[DFT (LDA)] Mg2CdZnO4 (R-3m) (remark: doubtful: it includes the strain energy of another functional's geometry): energy of formation = -2.29 eV/atom
[LAK] Ga3P2Bi (P3m1): density of states within about 0.2 eV of the Fermi level = 0.077 states/eV per atom
[MACE-MPA-0 (machine-learned potential)] SrCaY2Au4Zn4 (C2/m), biaxially strained by -2.4% in the (001) plane: lowest optical phonon at the zone centre (negative if imaginary) = 42.84 cm⁻¹
[MACE-MPA-0 (machine-learned potential)] VCu2Zn (P4/mmm): lowest optical phonon at the zone centre (negative if imaginary) = 110.5 cm⁻¹
[DFT-PBEsol] Pb2FeO2F2 (I4/mmm): bulk modulus = 94 GPa
[optB88-vdW] LaRu3B2 (P6/mmm): density of states within about 0.2 eV of the Fermi level = 0.660 states/eV per atom
[HSE03] NbPd2 (Immm) (remark: without LO-TO splitting): top optical phonon = 198 cm-1
[DFT-r2SCAN] CsKTe (R-3m) (remark: without LO-TO splitting): top optical phonon = 115 cm-1
[DFT-PBEsol] ScTiS (P4/nmm): net moment = 0.08 μB/atom
[DFT-PBEsol] CdSe (R3m) (remark: without LO-TO splitting): top optical phonon = 196 cm-1
[PET-MAD-S 1.6 (machine-learned potential)] PdCl3F (Cm): shear modulus (Hill average) = 13.99 GPa, Young's modulus (Hill average) = 36.75 GPa, highest zone-centre vibration of the computed cell = 587.8 cm⁻¹, energy of mixing from PdF4 and PdCl4 in the I41md structure = 15.11 meV/atom, Poisson's ratio (Hill average) = 0.314, longitudinal speed of sound in a polycrystal = 3.689 km/s
[r2SCAN0] Cd5MgSSe5 (R3): calculated band gap = 2.99 eV
[PET-OMAD-S (machine-learned potential)] SrAuCuSi2 (I-4m2), -0.8% [001] uniaxial strain: lowest optical phonon at the zone centre (negative if imaginary) = 66.98 cm⁻¹
[DFT-PBEsol] MoW3N2 (Pmm2): energy of formation = -0.31 eV/atom
[PET-OMAD-S (machine-learned potential)] Ge5SSeTe3 (Cm), biaxially strained by -1% in the (001) plane: energy relative to the unstrained cell = 0.933 meV/atom, mean in-plane stress, positive in tension = -0.614 GPa
[DFT (LDA)] ZrTaSi2 (P21/m): volume = 15.7 Å³/atom